Formula & Case & Method & Remark & Result \\
\hline
bare, unpassivated amorphous Al2O3 & Cl atom (bonded to Al of the surface) of reacted HCl (split into Cl (on Al) and H (on O)), adsorbed at an areal density of 0.90/nm² & r2SCAN on r2SCAN+rVV10 geometries & one small patch, and a learned potential made the glass; other products may be lower & Bader effective charge of chlorine in the ground state -0.82 e; final-state Bader charge of Cl, including the core-hole charge 0.04 e; gain in QTAIM electron population of the adsorbate due to the core hole (exaggerates the charge transfer) 0.14 \\
OH-terminated α-cristobalite SiO2(101) bearing 4.9 single Si–OH groups per square nanometer & Cl atom (in Cl2HMoOS; bonded to Mo; one of 2 alike) of the adsorbed product of the step O-MoOCl3* + H2S → O-MoOCl2(SH)* + HCl (earlier: MoOCl4 binds at O-H and loses Cl as HCl), adsorbed at an areal density of 0.61/nm² & r2SCAN on r2SCAN+rVV10 geometries & the product may have lower forms & Bader effective charge of chlorine in the ground state -0.47 e; final-state Bader charge of Cl, including the core-hole charge 0.11 e; gain in QTAIM electron population of the adsorbate due to the core hole (exaggerates the charge transfer) 0.21; max–min spread in initial-state Cl 2p3/2 chemical shifts among like atoms 0.06 eV \\
O(2×1)/Mo(110) with threefold-hollow adsorption at θ_O = 0.5 & Cl atom (bonded to Hf, and to Mo of the surface) of intact adsorbed HfCl4, adsorbed at an areal density of 0.89/nm² & r2SCAN on r2SCAN+rVV10 geometries & at best metastable, as a reacted form is lower & Bader effective charge of chlorine in the ground state -0.62 e; final-state Bader charge of Cl, including the core-hole charge -0.03 e; gain in QTAIM electron population of the adsorbate due to the core hole (exaggerates the charge transfer) 0.44 \\
amorphous HfO2 with 6.7 OH per nm² & Cl atom (bonded to Mo, and to Hf of the surface; accepting an H bond from O) of intact adsorbed MoOCl4, coverage 0.84 per nm² & r2SCAN on r2SCAN+rVV10 geometries & one small patch, and a learned potential made the glass; at best metastable, as a reacted form is lower; a bond of the surface opens & Bader effective charge of chlorine in the ground state -0.63 e; final-state Bader charge of Cl, including the core-hole charge 0.02 e; gain in QTAIM electron population of the adsorbate due to the core hole (exaggerates the charge transfer) 0.16 \\
pristine Ir(111) & Cl atom (bonded to 3 Ir of the surface) of reacted InCl3 (split into Cl2In (on Ir) and Cl (on Ir)), adsorbed at an areal density of 0.98/nm² & r2SCAN on r2SCAN+rVV10 geometries & other products may be lower & Bader effective charge of chlorine in the ground state -0.35 e; final-state Bader charge of Cl, including the core-hole charge 0.02 e; gain in QTAIM electron population of the adsorbate due to the core hole (exaggerates the charge transfer) 0.67 \\
bare Ru(0001) & Cl atom (bonded to W) of intact adsorbed WCl5, coverage 0.99 per nm² & r2SCAN on r2SCAN+rVV10 geometries & at best metastable, as a reacted form is lower; a charge-transfer final state, so the main line may lie higher & final-state Bader charge of Cl, including the core-hole charge 0.02 e; gain in QTAIM electron population of the adsorbate due to the core hole (exaggerates the charge transfer) 0.89 \\
bare, unpassivated amorphous InGaZnO4 & Cl atom (bonded to Hf, and to In of the surface) of intact adsorbed HfCl4, adsorbed at an areal density of 0.86/nm² & r2SCAN on r2SCAN+rVV10 geometries & one small patch, and a learned potential made the glass & Bader effective charge of chlorine in the ground state -0.65 e; final-state Bader charge of Cl, including the core-hole charge 0.03 e; gain in QTAIM electron population of the adsorbate due to the core hole (exaggerates the charge transfer) 0.22 \\
bare Si(100), with buckled dimers (p(2×2)) & Cl atom (bonded to In) of intact adsorbed InCl3, coverage 0.85 per nm² & r2SCAN on r2SCAN+rVV10 geometries & partly dissociated, with a bond stretched by over 18%; at best metastable, as a reacted form is lower & Bader effective charge of chlorine in the ground state -0.57 e \\
β-Si3N4(0001) with 6.0 NH2 and 6.0 NH per nm² & Cl atom (in AlClH2N; bonded to Al; accepting an H bond from N) of the adsorbed product of the step N-AlMeCl* + NH3 → N-AlCl(NH2)* + CH4 (earlier: AlMe2Cl monomer binds at N-H and loses Me as CH4), coverage 0.67 per nm² & r2SCAN on r2SCAN+rVV10 geometries & the product may have lower forms & Bader effective charge of chlorine in the ground state -0.84 e; final-state Bader charge of Cl, including the core-hole charge -0.01 e; gain in QTAIM electron population of the adsorbate due to the core hole (exaggerates the charge transfer) 0.16 \\